DFT results

| Formula | Space group | Case | Method | Remark | Classical capture barrier from the configuration-coordinate curves (electron capture at charge -4) [eV] | Marcus capture barrier (electron capture at charge -4) [eV] |
|---|---|---|---|---|---|---|
| monoclinic HfO2 | P21/c | Ir on Hf's site, net spin 1 μB at charge -4 and 0 μB at charge -5, in a metastable form at charge -5 | DFT (r2SCAN) | one charge is never the lowest (negative U); an unsure charge correction; such barriers missed their lab check, and real ones can be far lower | 0.24 | 0.22 |